Simulation summary

nitrogen substituting for oxygen together with added hydrogen near the amorphous Al2O3/amorphous InGaZnO4 interface, 2.7 Å into the amorphous InGaZnO4 from interface 2 / HSE06 (remark: one site in one model; the defect moves or rebonds away from this site; an unsure charge correction; the passivant doesn't stay bonded at the defect; a nearby site is lower; a lower state of another sort isn't counted; includes a wider rearrangement of the stack; not checked against measurements) / binding energy (positive if bound) relative to interstitial H 4.7 Å into the amorphous InGaZnO4, Fermi level at the VBM of amorphous InGaZnO4 -0.84 eV / binding energy relative to interstitial H 4.7 Å into amorphous InGaZnO4, bound positive, midgap Fermi level of amorphous InGaZnO4 -0.84 eV